DFT results

Crystal  Symmetry  Method  Result
MoCoRa2O6  Fm-3m, No. 225  r²SCAN+U  average spin moment m_s per Co site including the moments it induces 3 Bohr magnetons
C6H8CoO4  P2/c, No. 13  r²SCAN+rVV10  average spin moment m_s per Co site including the moments it induces 3 Bohr magnetons
monoclinic sodium vanadyl phosphate  -  r²SCAN+U  average spin moment m_s per V site including the moments it induces 1 Bohr magnetons
MoPbF5  C2/c, No. 15  r²SCAN+U  average spin moment m_s per Mo site including the moments it induces 3 Bohr magnetons
CrNa4O4  P-1, No. 2  r²SCAN+U  average spin moment m_s per Cr site including the moments it induces 2 Bohr magnetons
Y2MnFe  R3m  DFT-r2SCAN  average spin moment m_s per Mn site including the moments it induces 1.93 Bohr magnetons; average spin moment m_s per Fe site including the moments it induces 1.38 Bohr magnetons
ZrVF6  Fm-3m  r²SCAN+U  average spin moment m_s per V site including the moments it induces 3 Bohr magnetons
Al2EuGe2  P-3m1, No. 164  r²SCAN+U  average spin moment m_s per Eu site including the moments it induces 7 Bohr magnetons